First-principles data

hybrid DFT (HSE06) predicts that O on C's site next to a vacancy of Si in 4H-SiC in P63mc (4H polytype, charge +1, spin 3/2, on the hexagonal site of C and the quasi-cubic site of Si, about Cs symmetry, nucleus: C with 4 Si at 1.86 to 1.95 Å, 3.12 Å from the atom with the most spin) (remark: a state with opposed spins is lower; not HSE06's ground state) has a principal ¹³C hyperfine value (smallest in size) of 9.47 MHz, a principal ¹³C hyperfine value (middle in size) of 11.8 MHz, a principal ¹³C hyperfine value (largest in size) of 12.4 MHz and a core-polarization part of the isotropic ¹³C hyperfine coupling of -1.53 MHz.